Fm-3m Pb(110) on P3121 Te(10-10)
functional: r²SCAN+rVV10
remark: this method failed a lab check: work of separation
W_sep: 0.611 J/m^2

MoS2(0001) (P6_3/mmc) with an Au(111) (Fm-3m) overlayer
functional: r²SCAN+rVV10
remark: this method failed a lab check: work of separation
W_sep: 0.611 J/m^2